At the PBEsol on r2SCAN geometries level, W on Mo's site in Mo3Al (space group Pm-3n) (rich limits set by the pure elements or spontaneous vacancies, ignoring other compounds) (remark: not checked against measurements) shows a defect formation energy of dissolved W, Mo-rich chemical potentials, bulk W reference of 0.22 eV and a defect formation energy of dissolved W, Al-rich chemical potentials, bulk W reference of -0.10 eV.
At the r2SCAN+rVV10 on rev-vdW-DF2 geometries level, an ordered monolayer of the carboxylic acid C8H8O2 (R-COOH → RCOO* + ½ H2, R = benzyl) on clean TiN(100) surface (surface density 4.48 molecules per nm², 2 in each cell) (remark: not checked against measurements) shows a ΔE_rxn per molecule (vs uncoated surface + gas, negative if favourable) of -2.94 eV and a surface work function prior to functionalisation of 2.78 eV.
According to HISS, Al on Si's site next to Zr on Si's site in alpha-quartz SiO2 (space group P3221) (net spin 2 μB at charge +1 and 1 μB at charge 0, in a metastable form at charge +1) (remark: the same atoms are lower as another defect; a real capture probably passes through an excited state; such barriers missed their lab check, and real ones can be far lower) has a hole capture barrier E_b (classical, CCD, initial charge state q = 0) of 0.13 eV.
According to HISS, a Se–vacancy defect pair (Se_As–V_As) in gallium arsenide (μ_tot(q = -1) = 1 μB, μ_tot(q = -2) = 0 μB, q = -1 in a metastable atomic configuration) (remark: one charge is never the lowest (negative U); the same atoms are lower as another defect; it has rearranged away from the named sites) has a ΔQ in the one-dimensional configuration coordinate diagram (-1/-2) of 2.23 amu^½ Å and a largest shift in atomic position between the relaxed -1 and -2 charge states of 0.12 Å.
At the r2SCAN level, an O atom (bonded to 1 In, 1 Ga and 1 Zn; 3.55 Å from the defect) at an O vacancy holding one H (charge -1; as H on metal; the missing O was bonded to 2 In and 2 Zn; nearest metals Zn at 1.8 Å, Zn at 2.0 Å, In at 2.1 Å, In at 2.6 Å and Zn at 3.8 Å) in a-InGaZnO4 (remark: not checked against measurements; a learned potential made the glass; it may ionize in a larger cell; metals trap two of the electrons, and in HSE06 such forms are almost never as stable as charge +1; without the cell's charged background, about 0.2 eV higher per unit of positive charge; with the core hole its sign may differ) shows an initial-state ΔBE(O 1s) vs. the O mean in the defect-free film of -0.42 eV and an initial-state contribution to the O 1s binding energy shift, referenced to the same atom with no defect present of -0.18 eV.
At the r2SCAN+rVV10 level, the reaction N-SiHCl2* + H → N-SiCl2* + H2 (hydrogen abstraction by a radical; following N-H* + SiHCl3 → N-SiHCl2* + HCl; the grafted Si is bonded to one NH of the surface) on β-Si3N4(0001) with 6.0 NH2 and 6.0 NH per nm² (1.50 nm² cell) (remark: no other adsorption site was searched) shows a vibrational zero-point contribution to the adsorption energy ΔE_ads in the pre-reaction complex of 0.05 eV.
At the r2SCAN on HSE06 geometries level, a Ca–Cd defect pair (Ca_Ga–Cd_Ga) in gallium nitride (charge -1, spin 1/2, about Cs symmetry, nucleus: Ca with 4 N at 2.21 to 2.25 Å, part of the defect, 2.24 Å from the atom with the most spin) shows a quadrupole coupling constant e²qQ/h of ⁴³Ca of -1.94 MHz and an integrated spin magnetization in the atom's Voronoi volume of 0.031 electrons.
At the LAK on r2SCAN geometries level, an O atom (bonded to 3 Ga; 3.76 Å from the defect) at an O vacancy holding one H (charge +1; as H on metal; the missing O was bonded to 3 Ga; nearest metals Ga at 1.8 Å, Ga at 2.2 Å, Ga at 2.3 Å, Ga at 3.1 Å and Ga at 3.6 Å) in a-Ga2O3 (remark: such values missed their lab check; a learned potential made the glass) shows a ¹⁷O NMR quadrupolar coupling parameter C_Q of 4.77 MHz.
According to RPBE//rev-vdW-DF2, the reaction cyclo[C(CH2O)CHCHCHCH]* → cyclo[C(CH2)CHCHCHCH]* + O* on Rh(100) has an activation energy from the adsorbed reactant of 0.92 eV.
At the DD-PBE0 on HSE06 geometries level, an Al–Ti defect pair (Al_Hf–Ti_Hf) in orthorhombic hafnia (space group Pca21, No. 29) (charge 0, spin 1/2, about C1 symmetry, nucleus: Ti with 7 O at 1.84 to 2.70 Å, part of the defect, 2.7 Å from the atom with the most spin) (remark: transition-metal guests' couplings missed their lab check; a lower, rearranged state exists; the electron may be partly the host's own) shows an A_iso(⁴⁷Ti) of 0.99 MHz and an axial component of the ⁴⁷Ti hyperfine tensor, (A∥ − a_iso)/2 of -0.08 MHz.
At the DD-PBE0 on HSE06 geometries level, a N–Cu defect pair (N_O–Cu_i) in sapphire (aluminum oxide) (charge +1, spin 1/2, about C1 symmetry, nucleus: Cu with 1 N at 1.90 Å, 5 O at 1.96 to 2.05 Å and 2 Al at 2.22 to 2.25 Å, part of the defect and with the most spin) (remark: transition-metal guests' couplings missed their lab check; the orbital term is left out, and may be large) shows an anisotropic part (A∥ − A_iso)/2 of the ⁶³Cu hyperfine interaction of 278 MHz.
At the r2SCAN level, N impurity at the bcc W Σ9 (114)[1-10] symmetric tilt GB (interstitial impurity, 4.69 impurity atoms per nm²) (remark: the solute changed the boundary's structure) shows a smallest distance between an nitrogen atom and any tungsten atom of 2.04 Å, a nitrogen solute charge by Bader partitioning of -1.54 e and an expansion normal to the boundary relative to the clean boundary of 0.15 Å.
At the HSE06 level, polar o-Hf0.5Zr0.5O2 co-doped on the cation sublattice with Sc (9.38%) and P (9.38%) (unstressed, one Hf13Zr13Sc3P3O64 special quasi-random structure, single-domain, long axis labelled 1, positive 3 along the polarization relative to the fluorite parent phase) (remark: not checked against measurements) shows a stiffness tensor element c11 of 258 GPa, a stiffness tensor element c22 of 323 GPa, a stiffness tensor element c33 of 328 GPa, a stiffness tensor element c23 of 142 GPa, a stiffness tensor element c13 of 85 GPa and a stiffness tensor element c12 of 114 GPa.
According to LAK on r2SCAN geometries, an In atom (bonded to 6 O; 3.47 Å from the defect) at interstitial H (charge -1; as H on metal; nearest metals In at 1.8 Å, In at 2.0 Å, Zn at 2.9 Å, Zn at 3.1 Å and In at 3.4 Å) in indium zinc oxide (amorphous, 2 In per 1 Zn) (remark: such values missed their lab check, which had only other elements; a learned potential made the glass; usually not the lowest form at this charge; the sign means little, as η is near 1) has a C_Q(¹¹⁵In) of -213 MHz.
At the r2SCAN level, an O atom (bonded to 3 In; to 4 In without the defect; 1.72 Å from the defect) at an O vacancy holding two H (charge +2; as one H on metal and a hydroxyl; the missing O was bonded to 4 In; nearest metals In at 2.0 Å, In at 2.3 Å, In at 2.4 Å, In at 2.9 Å and In at 4.0 Å) in a-In2O3 (remark: such values missed their lab check; a learned potential made the glass) shows a ¹⁷O NMR quadrupolar coupling parameter C_Q of 4.27 MHz and an electric field gradient asymmetry parameter of 0.43.
According to rev-vdW-DF2, Ru(dmpd)2 adsorbed on Ru(0001) precovered with 7.5 CO per nm² (1.59 nm² cell, dmpd: 2,4-dimethylpentadienyl) has a d(C_ads–Ru_surf), shortest of 2.23 Å, a d_max(Ru-C) within the adsorbate of 2.44 Å and a d_max(C-C) within the adsorbate of 1.51 Å.